Calculated properties

TiO2 in the rutile structure with Bi on 1 of the Ti sites and H on 1 of the interstitial sites in 16 formula units, stress-free P1 structure, lowest-energy arrangement identified | r2SCAN+rVV10 (remark: not checked against measurements; the rutile cell can't hold a distortion that may lower it) | ECN of Bi: 6 | largest deviation of Bi from its ideal lattice site: 0.09 angstrom | largest deviation of O from its ideal lattice site: 0.39 angstrom | mean hydrogen–ligand distance: 0.979 angstrom | shortest H bond length: 0.979 angstrom | ECN of H: 1